DFT results

PW91 predicts that the neutral germanium vacancy in ilmenite-type magnesium metagermanate [#148] (calculated in a cell of 40 atoms) has a M_tot per cell of 4 Bohr magnetons and a largest local spin magnetic moment μ_spin of 0.606 Bohr magnetons.
DFT (PBE) predicts that beryllium incorporated on the lithium sublattice in ordered Na0.5Li0.5C [#44] (site fraction 1/8) has a M_tot per cell of 1 Bohr magnetons and a largest local spin magnetic moment μ_spin of 0.066 Bohr magnetons.
PBE0 gives tantalum incorporated on the zirconium sublattice in Sn2ZrS6 [#164] (site fraction 1/4) (remark: doubtful) a M_tot per cell of 0.500 Bohr magnetons and a largest local spin magnetic moment μ_spin of 0.158 Bohr magnetons.
r2SCAN+rVV10 gives the neutral gallium vacancy (site 1 of 2) in Sc2GaN3 [#156] (calculated in a cell of 36 atoms) a M_tot per cell of 3 Bohr magnetons and a largest local spin magnetic moment μ_spin of 0.636 Bohr magnetons.
DFT-LDA gives bismuth incorporated on the indium sublattice (site 3 of 3) in Al2GaIn3As6 [#156] (site fraction 1/9) (remark: doubtful) a M_tot per cell of 0.127 Bohr magnetons and a largest local spin magnetic moment μ_spin of 0.018 Bohr magnetons.
DFT (PBEsol) predicts that vanadium incorporated on the titanium sublattice in Ti2ZrHf3N6 [#2] (site fraction 1/4) (remark: doubtful) has a M_tot per cell of 0.725 Bohr magnetons.
DFT (PBEsol) predicts that phosphorus incorporated on the oxygen sublattice (next to 1 Zr) in lead zirconate titanate 50/50 [#99] (with 16.7% phosphorus) (remark: doubtful) has a M_tot per cell of 0.203 Bohr magnetons and a largest local spin magnetic moment μ_spin of 0.073 Bohr magnetons.
AM05 predicts that the neutral nitrogen vacancy in germanium(IV) nitride [#220] (calculated in a cell of 28 atoms) has a M_tot per cell of 0.917 Bohr magnetons and a largest local spin magnetic moment μ_spin of 0.145 Bohr magnetons.
PBE+U gives Zn substituting for Al in In2AlP2As [P3m1] (under +1.5% of biaxial strain in the (0001) plane (on the ordered crystal's own axes), 1 in 4) (remark: doubtful) a M_tot per cell of 0.215 Bohr magnetons and a largest local spin magnetic moment μ_spin of 0.019 Bohr magnetons.
DFT (PBEsol) gives a neutral C vacancy in Na2PdC2 [P-3m1] (30-atom cell) a M_tot per cell of 1.999 Bohr magnetons and a largest local spin magnetic moment μ_spin of 0.404 Bohr magnetons.
r2SCAN meta-GGA predicts that a neutral aluminum-on-phosphorus antisite (next to 3 Al and 1 In) in AlInPAs [#156] (calculated in a cell of 36 atoms) has a M_tot per cell of 2 Bohr magnetons and a largest local spin magnetic moment μ_spin of 0.164 Bohr magnetons.
r2SCAN+D3(BJ) predicts that neutral interstitial hafnium in hafnium dioxide [#164] (calculated in a cell of 27 atoms) (remark: doubtful: the moment doesn't fit the electron count, so bands are partly filled on this k-mesh) has a M_tot per cell of 1.482 Bohr magnetons and a largest local spin magnetic moment μ_spin of 0.134 Bohr magnetons.